DFT results

With PET-OMat-S (machine-learned potential), we obtain for a molybdenum atom occupying an iron lattice site (Mo_Fe) (15-fold site) in eta-Fe5Si3 (sublattice concentration 1/20) a substitutional energy of 0.20 eV. With LDA, we obtain for a cadmium atom occupying an iridium lattice site (Cd_Ir) (site 1 of 2) in tetragonal FeIr3 (P4/mmm, tetragonal) (sublattice concentration 1/24) (remark: doubtful: it includes the strain energy of another functional's geometry) a substitutional energy of 1.01 eV. With r2SCAN+D3(BJ), we obtain for As substituting for Te (site 1 of 6) in ScBi2SbTe6 (Pm) (1 in 24) (remark: doubtful) a substitutional energy of 1.11 eV. With r²SCAN, we obtain for Sn substituting for Sb (next to 2 Au and 3 Se) in AuSb3Se3 (P21/m) (1 in 12) a substitutional energy of -0.29 eV. Calculations on a titanium atom occupying a bismuth lattice site (Ti_Bi) in eulytine (Bi4O12Si3) (sublattice concentration 1/8) with AM05 (remark: doubtful: it includes the strain energy of another functional's geometry) yield a substitutional energy of -2.32 eV. Calculations on a gallium atom occupying a zinc lattice site (Ga_Zn) in cubic ordered Hf0.5Zr0.5Zn2 (F-43m, cubic) (sublattice concentration 1/16) with PET-MAD-S 1.6 (machine-learned potential) yield a substitutional energy of -0.57 eV. With r2SCAN+D3(BJ)-ATM, we obtain for W substituting for Ta in TaAs (I41md) (1 in 18) a substitutional energy of 1.47 eV. Calculations on a barium atom occupying a cesium lattice site (Ba_Cs) in trigonal Cs2F6Mo (P-3m1, trigonal) (sublattice concentration 1/6) with r2SCAN+D3(BJ) (remark: doubtful: it includes the strain energy of another functional's geometry) yield a substitutional energy of -2.42 eV. With PBEsol, we obtain for Cd substituting for Sc (site 2 of 4) in Sr3Sc4O9 (R3) (1 in 8) a substitutional energy of 7.80 eV. Calculations on a vanadium atom occupying a ruthenium lattice site in B2 AlRu (Pm-3m, cubic) (sublattice concentration 1/16) with LDA (remark: doubtful: it includes the strain energy of another functional's geometry) yield a substitutional energy of 0.68 eV. With OFR2, we obtain for a tantalum atom occupying a zirconium lattice site (Ta_Zr) (site 1 of 2) in rhombohedral C5Ti2WZr2 (R3m, rhombohedral) (sublattice concentration 1/8) (remark: doubtful: it includes the strain energy of another functional's geometry) a substitutional energy of 0.12 eV. With r2SCAN+D3(BJ)+SOC, we obtain for a platinum atom occupying a tantalum lattice site (Pt_Ta) in tetragonal SiTa2 (I4/mcm, tetragonal) (sublattice concentration 1/16) a substitutional energy of 0.71 eV. With r²SCAN, we obtain for a niobium atom occupying a cerium lattice site (Nb_Ce) in ceria (CeO2) (sublattice concentration 1/8) a substitutional energy of 2.65 eV. Calculations on a cadmium atom occupying a tin lattice site (Cd_Sn) (next to 6 In and 6 Sn) in orthorhombic In7Sn5 (Pmm2, orthorhombic) (sublattice concentration 1/15) with PBEsol yield a substitutional energy of 0.09 eV. With r2SCAN+rVV10, we obtain for a zinc atom occupying a silicon lattice site (Zn_Si) (next to 1 Ir, 1 Si and 7 Y) in monoclinic IrSi2Y2 (C2/m, monoclinic) (sublattice concentration 1/12) a substitutional energy of 1.11 eV. Calculations on Sr substituting for Ag in alpha′-Ag3In (Pm-3m) (1 in 24) with HSE06 (remark: doubtful) yield a substitutional energy of 0.24 eV.